{"formula": "RaSrAmSbO6", "sg": "P-1", "xc": "r2SCAN meta-GGA", "nearest-neighbour bond length d(Sb–O) [Å]": 2.00, "nearest-neighbour bond length d(Am–O) [Å]": 2.30, "nearest-neighbour bond length d(Sr–O) [Å]": 2.63, "nearest-neighbour bond length d(Ra–O) [Å]": 2.83}
{"formula": "Cu8Al", "sg": "I4/mmm, no. 139", "xc": "r2SCAN meta-GGA", "theoretical VBM–CBM gap [eV]": 0.00}
{"formula": "MgPtGa", "sg": "P6_3/mmc, no. 194", "xc": "r2SCAN meta-GGA", "400–700 nm absorption cross section per volume of a sphere in water in the small-particle limit [μm²/μm³]": 25, "700–1350 nm absorption cross section per volume of a sphere in water in the small-particle limit [μm²/μm³]": 2.7}
{"formula": "Sr4Bi6Se13", "sg": "P2_1/m, no. 11", "xc": "r²SCAN+rVV10", "mean net atomic charge of Sr from Bader analysis [e]": 1.53, "mean net atomic charge of Bi from Bader analysis [e]": 1.12, "mean net atomic charge of Se from Bader analysis [e]": -0.99}
{"formula": "La2CoAg", "sg": "Amm2, no. 38", "xc": "r2SCAN meta-GGA", "electronic density of states at the Fermi level N(EF) [per eV per atom]": 0.67}
{"formula": "hcp nickel", "sg": "P6_3/mmc, no. 194", "xc": "r2SCAN meta-GGA", "electronic density of states at the Fermi level N(EF) [per eV per atom]": 1.53}
{"formula": "KAgMoCl6", "sg": "P-31c, no. 163", "xc": "HSE06 hybrid DFT", "theoretical minimum direct energy gap [eV]": 1.31}
{"formula": "CsNaHfSe3", "sg": "Cmcm, no. 63", "xc": "r²SCAN+rVV10", "energy separation ΔE to the next valence band [eV]": 0.10}
{"formula": "AgBiF4", "sg": "I41/amd", "xc": "r2SCAN meta-GGA", "bulk modulus B0 [GPa]": 83}
{"formula": "K2MgU2Se6", "sg": "C2/m, no. 12", "xc": "r²SCAN+rVV10", "3p-projected electron count per K site in the occupied bands": 6.0, "K 3p-band center vs. EF (occupied states) [eV]": -14.40, "6d-projected electron count per U site in the occupied bands": 2.4, "5f-projected electron count per U site in the occupied bands": 2.9, "U 5f-band center vs. EF (occupied states) [eV]": -1.06, "4p-projected electron count per Se site in the occupied bands": 4.7}
{"formula": "KPbInCl4", "sg": "I4mm", "xc": "r²SCAN+rVV10", "principal component of the electric field gradient at the potassium site [×10²¹ V/m²]": -1.00, "(Vxx − Vyy)/Vzz at the K site": 0.00, "absolute value of the nuclear quadrupole coupling constant of potassium [MHz]": 1.46, "frequency of the uppermost K NQR line [MHz]": 0.729, "principal component of the electric field gradient at the lead site [×10²¹ V/m²]": 1.24, "(Vxx − Vyy)/Vzz at the Pb site": 0.00}
{"formula": "CuRhSnSe4", "sg": "Imma, no. 74", "xc": "r²SCAN shifted to the HSE06 gap", "long-wavelength limit of the optical refractive index n∞": 3.60, "ion-clamped dielectric constant": 13.0, "real refractive index (589 nm)": 4.27, "optical birefringence (λ → ∞)": 0.054, "birefringence at 589 nm": 0.583, "photon energy hν at the 1 per micron onset of direct absorption [eV]": 1.09}